Computed values

[binary-encounter-Bethe (BEB) theory on G0W0 levels//ωB97X-D3(BJ)] gaseous InH3(OH2), name: aquatrihydridoindium (remark: this method missed its lab check): maximum total electron-impact ionization cross section = 8.31 Å²
[binary-encounter-Bethe (BEB) theory on G0W0 levels//ωB97X-D3(BJ)] gaseous TaI5, name: tantalum pentaiodide (remark: not checked against measurements): maximum total electron-impact ionization cross section = 33.6 Å², incident electron energy at maximum ionization cross section = 52 eV
[binary-encounter-Bethe (BEB) theory on Hartree-Fock orbitals with an ωB97M-V threshold] gaseous GaCl2(dmp), name: dichloro(3-dimethylaminopropyl)gallium (remark: this method missed its lab check): maximum total electron-impact ionization cross section = 23.2 Å²
[binary-encounter-Bethe (BEB) theory on G0W0 levels//ωB97X-D3(BJ)] gaseous PH2Cl, name: chlorophosphine (remark: this method missed its lab check): maximum total electron-impact ionization cross section = 7.97 Å²
[binary-encounter-Bethe (BEB) theory on Hartree-Fock orbitals with an ωB97M-V threshold] gaseous GeH2(OH), name: dihydrido(hydroxo)germanium (remark: this method missed its lab check): maximum total electron-impact ionization cross section = 5.87 Å²
[binary-encounter-Bethe (BEB) theory on G0W0 levels//ωB97X-D3(BJ)] gaseous BMeI2, name: diiodo(methyl)borane (remark: this method missed its lab check): maximum total electron-impact ionization cross section = 16.1 Å²
[binary-encounter-Bethe (BEB) theory on G0W0 levels//ωB97X-D3(BJ)] gaseous AlH2Ph, name: dihydrido(phenyl)aluminium (remark: this method missed its lab check): maximum total electron-impact ionization cross section = 18.1 Å²
[binary-encounter-Bethe (BEB) theory on Hartree-Fock orbitals with an ωB97M-V threshold] gaseous SbOBr2, name: dibromooxoantimony (remark: this method missed its lab check; its ionization threshold is unsure): maximum total electron-impact ionization cross section = 12.8 Å²
[binary-encounter-Bethe (BEB) theory on G0W0 levels//ωB97X-D3(BJ)] gaseous TiOCl, name: chlorooxotitanium (remark: not checked against measurements): maximum total electron-impact ionization cross section = 9.21 Å², incident electron energy at maximum ionization cross section = 77 eV
[binary-encounter-Bethe (BEB) theory on G0W0 levels//ωB97X-D3(BJ)] gaseous TeH(CF3), name: hydrido(trifluoromethyl)tellurium (remark: this method missed its lab check): maximum total electron-impact ionization cross section = 9.96 Å²
[binary-encounter-Bethe (BEB) theory on G0W0 levels//ωB97X-D3(BJ)] gaseous SbHCl2, name: dichlorohydridoantimony (remark: this method missed its lab check): maximum total electron-impact ionization cross section = 11.9 Å²
[binary-encounter-Bethe (BEB) theory on G0W0 levels//ωB97X-D3(BJ)] gaseous SiCl3(NSi2H6), name: trichloro(disilylamino)silane (remark: this method missed its lab check): maximum total electron-impact ionization cross section = 22.9 Å²
[binary-encounter-Bethe (BEB) theory on Hartree-Fock orbitals with an ωB97M-V threshold] gaseous CHI3, name: triiodomethane (remark: this method missed its lab check): maximum total electron-impact ionization cross section = 17.5 Å²
[binary-encounter-Bethe (BEB) theory on Hartree-Fock orbitals with an ωB97M-V threshold] gaseous GaMeEt, name: ethyl(methyl)gallium (remark: this method missed its lab check): maximum total electron-impact ionization cross section = 12.1 Å²
[binary-encounter-Bethe (BEB) theory on G0W0 levels//ωB97X-D3(BJ)] gaseous Hf(NMe2)2(OH)2, name: bis(dimethylamido)dihydroxohafnium (remark: not checked against measurements): maximum total electron-impact ionization cross section = 26.7 Å², incident electron energy at maximum ionization cross section = 76 eV
[binary-encounter-Bethe (BEB) theory on G0W0 levels//ωB97X-D3(BJ)] gaseous SiCl2(NHMe2), name: dichloro(dimethylamine)silicon (remark: this method missed its lab check): maximum total electron-impact ionization cross section = 19.3 Å²
[binary-encounter-Bethe (BEB) theory on Hartree-Fock orbitals with an ωB97M-V threshold] gaseous Si(NMe2)2(OMe), name: bis(dimethylamido)(methoxo)silicon (remark: this method missed its lab check): maximum total electron-impact ionization cross section = 22.5 Å²
[binary-encounter-Bethe (BEB) theory on G0W0 levels//ωB97X-D3(BJ)] gaseous CCl2I2, name: dichlorodiiodomethane (remark: this method missed its lab check): maximum total electron-impact ionization cross section = 19.4 Å²
[binary-encounter-Bethe (BEB) theory on G0W0 levels//ωB97X-D3(BJ)] gaseous SiF2(NH2)2, name: diaminodifluorosilane (remark: this method missed its lab check): maximum total electron-impact ionization cross section = 9.93 Å²
[binary-encounter-Bethe (BEB) theory on G0W0 levels//ωB97X-D3(BJ)] gaseous Si(OH)3(OMe), name: trihydroxy(methoxy)silane (remark: this method missed its lab check): maximum total electron-impact ionization cross section = 13.1 Å²
[binary-encounter-Bethe (BEB) theory on G0W0 levels//ωB97X-D3(BJ)] gaseous ReO3Cl, name: chlorotrioxorhenium (remark: not checked against measurements): maximum total electron-impact ionization cross section = 11.5 Å², incident electron energy at maximum ionization cross section = 90 eV
[binary-encounter-Bethe (BEB) theory on Hartree-Fock orbitals with an ωB97M-V threshold] gaseous Co(CO)2(NO)(py), name: dicarbonyl(nitrosyl)(pyridine)cobalt (remark: not checked against measurements; its ionization threshold is unsure; spin-contaminated): maximum total electron-impact ionization cross section = 21.3 Å², incident electron energy at maximum ionization cross section = 94 eV
[binary-encounter-Bethe (BEB) theory on G0W0 levels//ωB97X-D3(BJ)] gaseous HfF4(NCMe), name: (acetonitrile)tetrafluorohafnium (remark: not checked against measurements): maximum total electron-impact ionization cross section = 14.4 Å², incident electron energy at maximum ionization cross section = 102 eV
[binary-encounter-Bethe (BEB) theory on G0W0 levels//ωB97X-D3(BJ)] gaseous LuOCl, name: chlorooxolutetium (remark: not checked against measurements): maximum total electron-impact ionization cross section = 10.5 Å², incident electron energy at maximum ionization cross section = 80 eV
[binary-encounter-Bethe (BEB) theory on Hartree-Fock orbitals with an ωB97M-V threshold] gaseous Sn(SH)3, name: tris(sulfanyl)tin (remark: this method missed its lab check): maximum total electron-impact ionization cross section = 15.8 Å²
[binary-encounter-Bethe (BEB) theory on Hartree-Fock orbitals with an ωB97M-V threshold] gaseous SiMe3(OtBu), name: (tert-butoxy)trimethylsilane (remark: this method missed its lab check): maximum total electron-impact ionization cross section = 23.3 Å²
[binary-encounter-Bethe (BEB) theory on G0W0 levels//ωB97X-D3(BJ)] gaseous CH2FCHF, name: 1,2-difluoroethyl radical (remark: this method missed its lab check): maximum total electron-impact ionization cross section = 7.03 Å²
[binary-encounter-Bethe (BEB) theory on G0W0 levels//ωB97X-D3(BJ)] gaseous Se(SH), name: (sulfanyl)selenium (remark: this method missed its lab check): maximum total electron-impact ionization cross section = 8.83 Å²
[binary-encounter-Bethe (BEB) theory on G0W0 levels//ωB97X-D3(BJ)] gaseous ZrCl4(OMe2), name: tetrachloro(dimethyl ether)zirconium (remark: not checked against measurements): maximum total electron-impact ionization cross section = 25.5 Å², incident electron energy at maximum ionization cross section = 72 eV
[binary-encounter-Bethe (BEB) theory on G0W0 levels//ωB97X-D3(BJ)] gaseous Si(OMe)3(dmp), name: (3-dimethylaminopropyl)trimethoxysilane (remark: this method missed its lab check): maximum total electron-impact ionization cross section = 35.1 Å²
[binary-encounter-Bethe (BEB) theory on Hartree-Fock orbitals with an ωB97M-V threshold] gaseous FNO, name: nitrosyl fluoride (remark: this method missed its lab check): maximum total electron-impact ionization cross section = 3.63 Å²
[binary-encounter-Bethe (BEB) theory on G0W0 levels//ωB97X-D3(BJ)] gaseous AlH2(AsH3), name: (arsine)dihydridoaluminium (remark: this method missed its lab check): maximum total electron-impact ionization cross section = 10.4 Å²